Simulation summary

Formula  Space group  Case  Functional  Result
orthorhombic TiTaNbN3  Imm2  +2.4% biaxial strain in the (010) plane  r²SCAN  longest Ta–X distance (X = first-shell neighbor) 2.222 Å; lattice strain Δd/d_0 of the (010) planes -1.075 %
orthorhombic Ti2TaVSi4  Pmmm  -  r²SCAN  longest Ta–X distance (X = first-shell neighbor) 2.912 Å
orthorhombic TaTi2Al6  C222  at 10 GPa  r²SCAN  longest Ta–X distance (X = first-shell neighbor) 2.814 Å; volumetric strain -7.341 %
orthorhombic ordered Ta0.5Nb0.5WSe4  Pmm2  +1.6% biaxial strain in the (010) plane  rev-vdW-DF2  longest Ta–X distance (X = first-shell neighbor) 2.606 Å; lattice strain Δd/d_0 of the (010) planes -0.619 %
orthorhombic ordered Ta0.5Nb0.5P  Imm2  -  GGA-PBE  longest Ta–X distance (X = first-shell neighbor) 2.547 Å
Ta2CrC3  Immm  -2% biaxial strain in the (001) plane  GGA-PBEsol  longest Ta–X distance (X = first-shell neighbor) 2.233 Å; lattice strain Δd/d_0 of the (001) planes 1.452 %
TaNb5Mo6Al4  C2  -1.2% biaxial strain in the (001) plane  r²SCAN  longest Ta–X distance (X = first-shell neighbor) 3.103 Å; lattice strain Δd/d_0 of the (001) planes 0.769 %
TaW7  P2/m  -2.25% uniaxial strain along [001]  GGA-PBEsol  longest Ta–X distance (X = first-shell neighbor) 2.763 Å; average strain perpendicular to the loading direction 0.681 %
orthorhombic AlTaO4 (aluminum orthotantalate)  Cmc2_1  +1.5% biaxial strain in the (001) plane  GGA-PBEsol  longest Ta–X distance (X = first-shell neighbor) 2.030 Å; lattice strain Δd/d_0 of the (001) planes -1.665 %
monoclinic Ta2Nb3TiC6  Pm  -3.6% uniaxial strain along [010]  r²SCAN  longest Ta–X distance (X = first-shell neighbor) 2.249 Å; average strain perpendicular to the loading direction 0.847 %
orthorhombic WTa3O8  Cmmm  +2% biaxial strain in the (001) plane  GGA-PBE  longest Ta–X distance (X = first-shell neighbor) 2.107 Å; lattice strain Δd/d_0 of the (001) planes -1.506 %
orthorhombic ordered Ta0.4Nb0.6C  Immm  +0.75% uniaxial strain along [100]  r²SCAN  longest Ta–X distance (X = first-shell neighbor) 2.242 Å; average strain perpendicular to the loading direction -0.167 %
orthorhombic TaWAs2  Pmm2  -1% uniaxial strain along [001]  GGA-PBEsol  longest Ta–X distance (X = first-shell neighbor) 2.581 Å; average strain perpendicular to the loading direction 0.271 %
orthorhombic TaTi3Si4  Pmmm  +4.5% biaxial strain in the (001) plane  r²SCAN  longest Ta–X distance (X = first-shell neighbor) 2.954 Å; lattice strain Δd/d_0 of the (001) planes -4.335 %
orthorhombic Ti3TaAl8  Imm2  -2% biaxial strain in the (010) plane  GGA-PBEsol  longest Ta–X distance (X = first-shell neighbor) 2.938 Å; lattice strain Δd/d_0 of the (010) planes 1.423 %
PdTa2S2Se4  C2/m  +2% biaxial strain in the (010) plane  PBE+D3(BJ)  longest Ta–X distance (X = first-shell neighbor) 2.765 Å; lattice strain Δd/d_0 of the (010) planes -0.490 %
orthorhombic TiTa  Cmmm  -2.4% uniaxial strain along [100]  GGA-PBE  longest Ta–X distance (X = first-shell neighbor) 2.840 Å; average strain perpendicular to the loading direction 1.067 %
monoclinic ordered Ta0.5Nb0.5NiAl2  Cm  at 5 GPa  GGA-PBEsol  longest Ta–X distance (X = first-shell neighbor) 2.776 Å; volumetric strain -3.023 %
TaV2CN2  Amm2  -1.6% biaxial strain in the (001) plane  r²SCAN  longest Ta–X distance (X = first-shell neighbor) 2.186 Å; lattice strain Δd/d_0 of the (001) planes 0.929 %
Li5TaO5  C2/m  -1.6% uniaxial strain along [100]  GGA-PBE  longest Ta–X distance (X = first-shell neighbor) 2.020 Å; average strain perpendicular to the loading direction 0.272 %
monoclinic ordered LiTa0.5Nb0.5O3  C2  -1.5% biaxial strain in the (001) plane  GGA-PBE  longest Ta–X distance (X = first-shell neighbor) 2.040 Å; lattice strain Δd/d_0 of the (001) planes -0.698 %
Ta2O5  Pbam  -  LDA  longest Ta–X distance (X = first-shell neighbor) 2.021 Å
orthorhombic TaMo  Cmmm  -  GGA-PBE  longest Ta–X distance (X = first-shell neighbor) 2.838 Å
orthorhombic ordered Zr0.5Ti0.5TaSi2  Pmmm  at 3 GPa  GGA-PBEsol  longest Ta–X distance (X = first-shell neighbor) 3.002 Å; volumetric strain -1.855 %
orthorhombic TaWMo2Se8  Pmm2  +3% biaxial strain in the (010) plane  PBE+D3(BJ)  longest Ta–X distance (X = first-shell neighbor) 2.591 Å; lattice strain Δd/d_0 of the (010) planes -1.066 %
orthorhombic Pb2BiTaO6  Amm2  -1.5% biaxial strain in the (001) plane  GGA-PBEsol  longest Ta–X distance (X = first-shell neighbor) 1.901 Å; lattice strain Δd/d_0 of the (001) planes 2.781 %
AsTaO4  Cmmm  at 3 GPa  GGA-PBEsol  longest Ta–X distance (X = first-shell neighbor) 2.015 Å; volumetric strain -1.721 %
monoclinic Ti4Ta3VC8  C2/m  -2.4% uniaxial strain along [001]  r²SCAN  longest Ta–X distance (X = first-shell neighbor) 2.198 Å; average strain perpendicular to the loading direction 0.522 %
monoclinic Ta3VO8  P2/m  -1% biaxial strain in the (001) plane  GGA-PBE  longest Ta–X distance (X = first-shell neighbor) 2.132 Å; lattice strain Δd/d_0 of the (001) planes 1.197 %
orthorhombic ScGaTa2O8  Imm2  -  GGA-PBE  longest Ta–X distance (X = first-shell neighbor) 2.083 Å
monoclinic Ta2Nb2VN5  C2/m  at 9 GPa  GGA-PBEsol  longest Ta–X distance (X = first-shell neighbor) 2.168 Å; volumetric strain -2.510 %
monoclinic TaMo3N4  P2/m  +0.75% uniaxial strain along [001]  r²SCAN  longest Ta–X distance (X = first-shell neighbor) 2.199 Å; average strain perpendicular to the loading direction -0.195 %